Calculated properties

Crystal, Symmetry, Case, Theory, Result
NaN5, C2/c, "gap: HSE06, wavelength: 589, thickness: 500", "an independent-particle absorption spectrum (r²SCAN+rVV10, shifted to HSE06's gap)", calculated height of the onset of absorption above the band gap 0.13 eV; refractive index at 589 nm 1.57; birefringence at 589 nm 0.285
Hf4ZrAl3C7, P63/mmc, -, r²SCAN, shear modulus 177 GPa; Young's modulus 419 GPa
Nb4NiP, P4/mcc, -, r²SCAN+rVV10, bulk modulus 210 GPa
KCo2P2, I4/mmm, -, r²SCAN, volume 17.5 Å³ per atom
(112)-oriented BaTeF surface, P4/nmm, -, r²SCAN, surface energy 0.19 J/m²
NaYCd2S4, P-3m1, temperature: 300, r²SCAN, lattice thermal conductivity along c at 300 K by the Boltzmann equation in r2SCAN 1.95 W/(m K)
LaSc2O4, Cmcm, -, r²SCAN, energy above competing phases 71 meV/atom; states at Fermi level 0.20 per eV per atom
In3Al5O12, Ia-3d, temperature: 300, r²SCAN, lattice thermal conductivity in its best direction at 300 K by the Boltzmann equation in r2SCAN 3.38 W/(m K); mean lattice thermal conductivity with one isotope of each element at 300 K by the Boltzmann equation in r2SCAN 3.57 W/(m K); share of the heat-carrying phonons' scattering that is by four-phonon collisions at 300 K by the Boltzmann equation in r2SCAN 5.8 %; free path beyond which half of the heat is carried at 300 K by the Boltzmann equation in r2SCAN 31.9 nm; lattice thermal conductivity along a at 300 K by the Boltzmann equation in r2SCAN 3.38 W/(m K); lattice thermal conductivity along b at 300 K by the Boltzmann equation in r2SCAN 3.38 W/(m K)
InAl4As5, P21, (10-1) surface, r²SCAN+rVV10, surface energy 0.84 J/m²
BaPtH3, C2/c, -, r²SCAN, electronic permittivity by r2SCAN 6.67
LaYSb2Te2, P4mm, -, r²SCAN+rVV10, energy of formation -1.39 eV per atom
CuRe2O6, Immm, -, "r²SCAN, for the best-conducting or the mean polarisation", energy of the lowest plasmon for the best-conducting or the mean polarisation 3.14 eV